Simulation summary

Task: estimate the PET-OMat-S (machine-learned potential) result for Fe2Ge2Zr [I4/mmm].
Answer: lowest optical phonon at the zone centre (negative if imaginary) 123.5 cm⁻¹